Simulation summary

[r²SCAN] CoNi7Si8 (P-1), absolute temperature 600 K (remark: metallic, and in good metals electrons carry most of the heat; the lattice part leaves out scattering by electrons, so may be too high): κ_L along a = 5.2 W m-1 K-1, LTC along the b-axis = 5.1 W m-1 K-1, κ_lat (c axis) = 4.9 W m-1 K-1
[r²SCAN] B2In2MgO6 (P-1), absolute temperature 300 K: lattice thermal conductivity (k_L) = 4.2 W m-1 K-1, isotope-pure lattice thermal conductivity (LTC) = 4.2 W m-1 K-1, phonon thermal conductivity for a grain size of 100 nm = 3.1 W m-1 K-1, lattice thermal diffusivity = 1.8 mm²/s, ρc_v = 2.34 MJ/(m³ K), anharmonic linewidth/frequency (heat-capacity-weighted, %) = 2.6